DFT results

According to r²SCAN with semicore states, an O atom (bonded to 4 In at 2.07 to 2.41 Å) in a-InGaZnO4 model prepared by cooling at 270 K/ps (sample 7, generated by quenching, no defect introduced) (remark: such values missed their lab check; a learned potential made the glass) has a quadrupole coupling C_Q of ¹⁷O of -3.04 MHz.